Crystal & Space group & System & Functional & Remark & ΔE_sub [eV] \\
\hline
monoclinic ordered PtPdGe₀.₅Si₀.₅ & Cm & substitutional antimony impurity at the silicon site (Sb_{Si}) (next to 4 Pd and 4 Pt), 1 of 6 replaced & DFT-LDA & doubtful: it includes the strain energy of another functional's geometry & 1.7 \\
B2 YZn & Pm-3m & Cu substituting for Zn, 1 in 16 & SCAN & doubtful: it includes the strain energy of another functional's geometry & 0.3 \\
rhombohedral Bi1 Ge1 Sb1 Te4 & R3m & substitutional gallium impurity at the germanium site (Ga_{Ge}), 1 of 4 replaced & PET-OMAD-S (machine-learned potential) & doubtful: it includes the strain energy of another functional's geometry & -0.2 \\
cubic Li3Bi & Fm-3m & Pb substituting for Li (next to 4 Bi and 4 Li), 1 in 24 & r²SCAN & - & 2.5 \\
orthorhombic Al1 O8 Sc1 Ta2 & Imm2 & substitutional tungsten impurity at the tantalum site (W_{Ta}) (site 2 of 2), 1 of 6 replaced & GGA-PBEsol & - & 3.2 \\
rhombohedral ordered Hg₀.₅Zn₀.₅S₀.₅Te₀.₅ & R3m & substitutional indium impurity at the mercury site (In_{Hg}), 1 of 7 replaced & r²SCAN & doubtful & -0.5 \\
tetragonal ordered HfVGe₀.₅Si₀.₅ & P4mm & substitutional zirconium impurity at the vanadium site (Zr_{V}), 1 of 8 replaced & GGA-PBEsol & - & 0.5 \\
ZrTiSe4 & - & Cl substituting for Se (next to 2 Ti and 1 Zr) in a sheet, 1 in 24 & r²SCAN & - & -1.0 \\
β-MoSi2 & P6222 & Sn substituting for Mo, 1 in 9 & PBE+rVV10L & doubtful: it includes the strain energy of another functional's geometry & 6.4 \\
triclinic ordered PtS₀.₄Se₁.₆ & P1 & substitutional vanadium impurity at the platinum site (site 1 of 5), 1 of 10 replaced & PET-OMat-S (machine-learned potential) & doubtful: it includes the strain energy of another functional's geometry & -0.3 \\
cubic C3 Sn5 & P-43m & substitutional gallium impurity at the tin site (Ga_{Sn}) (4-fold site), 1 of 20 replaced & optB86b-vdW & doubtful: it includes the strain energy of another functional's geometry & -0.6 \\
ordered Sb₂Se₁.₅Te₁.₅ & - & substitutional phosphorus impurity at the selenium site (P_{Se}) (site 3 of 3) in a sheet, 1 of 6 replaced & PET-OMat-S (machine-learned potential) & - & 1.1 \\
Zn6S5Se & P3m1 & Ga substituting for Zn (site 4 of 6), 1 in 18 & r²SCAN & doubtful: it includes the strain energy of another functional's geometry & 1.9 \\
SiC & I-4m2 & Al substituting for Si, under +0.5% of biaxial strain in the (001) plane, 1 in 16 & optB88-vdW & doubtful: it includes the strain energy of another functional's geometry & 1.4 \\
monoclinic TaS₃ & - & substitutional selenium impurity at the sulfur site (Se_{S}) (site 6 of 9), 1 of 36 replaced & MACE-MPA-0 (machine-learned potential) & doubtful: it includes the strain energy of another functional's geometry & 0.3 \\
LaYAl2O6 & R32 & Pb substituting for Al, 1 in 8 & PET-OMat-S (machine-learned potential) & - & 8.4 \\
Si & I-43m & Al substituting for Si (site 2 of 4), 1 in 46 & PET-OMat-S (machine-learned potential) & - & 0.7 \\
Ba5Si3 & P4/ncc & La substituting for Ba (13-fold site), 1 in 20 & revPBE & doubtful: it includes the strain energy of another functional's geometry & -0.1 \\
trigonal ordered MoSe₁.₅Te₀.₅ & P3m1 & substitutional bromine impurity at the selenium site (Br_{Se}) (site 1 of 3), 1-in-12 doping, with -3% equibiaxial strain parallel to (0001) & PBE+D3(BJ) & - & 1.0 \\
AgAl & P3m1 & Li substituting for Ag (site 1 of 4), 1 in 16 & GGA-PBEsol & doubtful & -0.5 \\
tetragonal Al2 Ni1 Pt1 & I4/mmm & substitutional palladium impurity at the platinum site (Pd_{Pt}), 1 of 8 replaced & GGA-PBEsol & - & 0.3 \\
orthorhombic Al12 Nb1 Ta2 W1 & Pmmm & substitutional cadmium impurity at the aluminum site (Cd_{Al}) (site 1 of 6), 1 of 24 replaced & GGA-PBEsol & - & 0.7 \\
cubic Li1 Pd2 Sn1 & Fm-3m & substitutional platinum impurity at the palladium site (Pt_{Pd}), 1 of 16 replaced & AM05 & doubtful: it includes the strain energy of another functional's geometry & 0.1 \\
orthorhombic ordered Zr₀.₂₅Ti₀.₇₅Si & Cmc2₁ & substitutional arsenic impurity at the silicon site (As_{Si}) (site 3 of 3), 1 of 16 replaced & PET-OMat-S (machine-learned potential) & - & 0.5 \\